Calculated properties

Compound, System, Theory, Remark, Result
adsorbate-free Ti (0001) facet, "surface Ti atom (bonded to H and 9 Ti; 0.1 Å below the adsorbate-free surface's top heavy atom; one of 2 alike) beside the adsorbed product of the step SiH4 → SiH3* + H*, surface coverage 0.84 nm⁻²", RPBE ΔSCF on r2SCAN+rVV10 geometries, "its lab check passed, but had no case like this; the product may have lower forms", "core-level Ti 2p3/2 binding energy (from the Fermi level, calibrated to one measured line) 453.74 eV; core-level Ti 2p3/2 binding-energy shift (relative to the substrate's own line) 0.00 eV"
solid Ca(dme)(C5H5)2, "molecular crystal, space group Fdd2, 2 formula units per primitive cell", rev-vdW-DF2, this method missed its lab check on differences between like compounds, change in zero-point energy on sublimation -5.2 kJ/mol